Formula & Symmetry & System & Theory & Remark & Result \\
\hline
β-GaSe & No. 194 & - & DD-RSH-CAM with spin-orbit coupling & - & offset of the lowest direct gap above the band gap calculated with DD-RSH-CAM 0.09 eV \\
La2FeRhO6 & R-3 & - & r²SCAN+U & - & smallest separation ΔE$_{min}$ to the next band for near-edge hole states 0.07 eV; lowest hole effective mass in any crystal direction 2.35 m_0; largest principal effective mass of holes 2.73 m_0; splitting between the top two valence bands at the VBM 0.18 eV \\
K7Sr2P & P-3m1 & - & r2SCAN & - & median-to-maximum ratio of the plasma frequencies along the three principal axes 1 \\
Au$_{3}$Pd$_{5}$Th$_{6}$ & No. 146 & - & r²SCAN, from the Fermi surface & - & average plasma frequency ω$_{p}$ 1.93 eV \\
LuAgTe2 & P-421m & - & r²SCAN+rVV10 & - & net spin moment 0.00 μB per atom \\
delta′-NNb & - & - & r²SCAN, for the best-conducting or the mean polarisation & - & interband onset energy (interband ε₂ = 1, best-conducting or average polarisation) 0.59 eV; energy of the lowest-lying plasmon mode for the most conducting or the mean polarization 12.36 eV \\
Br$_{2}$NbO & No. 5 & gap: HSE06, wavelength: 473, thickness: 500 & an independent-particle absorption spectrum (r²SCAN+D4, shifted to HSE06's gap) & - & theoretical optical absorption edge minus bandgap 0.31 eV; linear absorption coefficient at a wavelength of 473 nm 0.48 per μm; theoretical maximum solar cell efficiency for a film 500 nm thick 12.0 % \\
Pd$_{5}$SeZn & No. 123 & - & r2SCAN & - & volume 15.6 Å³/atom \\
SiTcZr & No. 189 & - & r2SCAN & - & volume 16.0 Å³/atom \\
Cl$_{4}$Rb$_{2}$Se & No. 123 & - & r²SCAN+rVV10 & - & conduction-band density of states effective mass 1.75 m_0; lightest principal electron mass 0.58 m_0; effective electron mass m$_{n}$* in the direction of largest mass 4.63 m_0; vertical energy gap from the conduction band edge to the next band up 0.91 eV; m*$_{DOS}$,h 6.06 m_0; lowest hole effective mass in any crystal direction 0.95 m_0 \\
TlSnF3 & Amm2 & - & r²SCAN+rVV10 & - & theoretical band gap E$_{g}$ 2.46 eV \\
BiLaO$_{2}$Te & No. 129 & - & r²SCAN+rVV10 & without LO-TO splitting & highest optical phonon frequency at Γ 504 cm-1 \\